crystal	system	method	remark	transition level above valence band of amorphous Al2O3 (+2/+1) [eV]
O vacancy in the vicinity of the a-SiO$_2$/a-Al$_2$O$_3$ interface	at a depth of 0.5 Å in amorphous SiO$_2$ from interface 1	HISS	one site in one model; a metastable level in HSE06; a lower state of another sort isn't counted; the same calculation in HSE06 missed its lab check	3.39